Calculated properties

| compound | symmetry | system | observed | theory | remark | result |
|---|---|---|---|---|---|---|
| NiAl | R3̄m, no. 166 | Ni-site Co (Co_Ni), sublattice concentration 1/16 | - | r²SCAN | - | substitution energy 0.64 eV |
| ordered WS₁.₅Se₀.₅ | Pmn2₁, no. 31 | two-dimensional (2D) nanosheet, layer count 3 | - | PET-OMAD-S+D3(BJ) (machine-learned potential) | - | cleavage energy 0.98 J/m2 |
| ordered Mg₀.₅Zn₀.₅O | R3̄m, no. 166 | neutral Zn-on-Mg antisite (Zn_Mg), 28-atom simulation cell, with respect to the elemental phases | - | SevenNet-0 (machine-learned potential) | - | formation energy 2.78 eV |
| C49-TiSi₂ | - | (001) surface, 7.1 Å thick | - | GGA-PBEsol | - | surface energy 1.88 J/m2 |
| Zr₂Ir | I4/mcm, no. 140 | Zr-site Nb (Nb_Zr), sublattice concentration 1/16 | - | GGA-PBE | - | density of states within about 0.4 eV of the Fermi level 1.090 states/eV per atom |
| TiPdSi₂ | Pmn2₁, no. 31 | (100) surface, 7.8 Å thick | - | GGA-PBEsol | - | work function 4.48 eV |
| MnFe6 | C2/m | (100) surface, 4.4 Å film | - | GGA-PBEsol | - | net magnetic moment 2.51 μB/atom |
| WMo₂ | - | (110)-oriented film, t ≈ 9 Å, outermost Mo atoms replaced with Nb | - | DFT-LDA | - | work function 4.84 eV |
| orthorhombic tridymite (SiO2) | C2221 | (110) surface, 13.2 Å film | SiO2 (amorphous): ionisation energy 9.4 eV | HSE06@PBE | - | ionization energy 7.85 eV |
| MgZn2S2Se | I-4m2 | (100) surface, 4.0 Å film | - | GGA-PBE | - | calculated band gap 2.65 eV |
| AgIn | C2/m, no. 12 | - | - | GGA-PBE | - | volume 21.8 Å³/atom |
| ordered Mg₀.₇₅Zn₀.₂₅O | R3̄m, no. 166 | (112̄0) surface, 7.5 Å thick | - | GGA-PBEsol | - | ionization energy 4.66 eV |
| WIrO₄ | Cmmm, no. 65 | (100) surface, 9.8 Å thick | - | r²SCAN | doubtful: it includes the strain energy of another functional's geometry | surface energy 2.04 J/m2 |
| ordered Ta₀.₅Nb₀.₅S₄ | P422, no. 89 | S-site Se (Se_S), dopant: Se, 12.5% | - | r²SCAN | - | lattice constant a 5.587 Å; lattice constant c 6.196 Å; mean distance from the doped site to its nearest neighbour 2.323 Å; change in volume per atom 2.571 % |
| ordered Ga₀.₅Al₀.₅ | C2/m, no. 12 | neutral Al vacancy (V_Al), supercell of 36 atoms, under aluminum-rich conditions | - | GGA-PBEsol | doubtful | formation energy 0.19 eV |
| In₃Al₃P₂Sb₄ | P3m1, no. 156 | neutral P vacancy (V_P) (site 2 of 2), 36-atom simulation cell, with respect to the elemental phases | - | DFT-LDA | doubtful: it includes the strain energy of another functional's geometry | formation energy 2.79 eV |
| ScCu2InO4 | C2/m | - | - | MACE-MPA-0+D3(BJ) (machine-learned potential) | - | volume 13.4 Å³/atom |
| ZnSnSb2 | P-4m2 | (001) surface, 18.8 Å film | - | GGA-PBEsol | - | work function 4.58 eV |
| Janus PtSSe | - | neutral Pt vacancy (V_Pt), 27-atom simulation cell, with respect to the elemental phases | - | PBE+D3(BJ) | - | formation energy 2.45 eV |
| Cu₃Ga | P6₃/mmc, no. 194 | (0001) surface, 6.4 Å thick | - | revPBE+D3(BJ) | doubtful: it includes the strain energy of another functional's geometry | surface energy 2.26 J/m2 |
| ordered CdS₀.₅Te₀.₂₅Se₀.₂₅ | Pmm2, no. 25 | Se-site Cl (Cl_Se), sublattice concentration 1/4 | - | r²SCAN | - | substitution energy 0.49 eV |
| ordered WSe₀.₅Te₁.₅ | Pm, no. 6 | two-dimensional (2D) nanosheet, layer count 3 | - | r²SCAN | doubtful | work function 4.52 eV |
| θ-TaN | P-6m2 | (11-20) surface, 10.2 Å film | - | SevenNet-l3i5 (machine-learned potential) | - | surface energy 2.52 J/m2 |
| CaZn2AsSb | P3m1 | - | - | GGA-PBEsol | - | density of states within about 0.2 eV of the Fermi level 0.037 states/eV per atom; shear modulus (Hill average) 31.41 GPa; Young's modulus (Hill average) 79.77 GPa; elastic constant C11 110.5 GPa; elastic constant C12 37.11 GPa; elastic constant C13 33.40 GPa |